DFT results

[r2SCAN] Σ3 (112)[1-10] symmetric tilt grain boundary in fcc Ir: shortest Ir–Ir interatomic distance = 2.62 Å
[rev-vdW-DF2] iridium silicide (Ir₃Si₅) (P2₁/c): minimum Ir-Ir distance = 2.906 Å, minimum Ir-Si distance = 2.340 Å, minimum Si-Si distance = 2.535 Å